Simulation summary

Q: What does r2SCAN+D3(BJ) give for Al$_{3}$InN$_{4}$ in Amm2?
A: The mixing enthalpy with respect to P42/mnm AlN and P42/mnm InN is 79.47 meV/atom.